Computed values

r²SCAN run on hexagonal Zr5Ga4 [P63/mcm, No. 193], Pb_Ga (8-fold site), 1 in every 16 substituted finished: lattice constant a = 8.423 Å, lattice constant c = 5.764 Å, mean distance from the doped site to its 8 nearest neighbours = 2.883 Å, change in volume per atom = 1.291 %
r²SCAN run on rhombohedral Th3Pt4 [R-3, No. 148], Ir_Pt (site 3 of 3), doped with 6.25% iridium finished: lattice constant a = 13.78 Å, lattice constant c = 5.790 Å, mean distance from the doped site to its 10 nearest neighbours = 3.070 Å, change in volume per atom = -0.250 %
r²SCAN run on monoclinic Y6AsN2S2 [C2/m, No. 12], Ti_Y (site 1 of 2), 1 in every 24 substituted finished: lattice constant a = 6.428 Å, lattice constant b = 11.19 Å, lattice constant c = 6.540 Å, mean distance from the doped site to its 5 nearest neighbours = 2.507 Å, change in volume per atom = -1.144 %
r²SCAN run on BaPdCu5P2 [P4/mmm] finished: lattice constant a = 4.157 Å, lattice constant c = 8.628 Å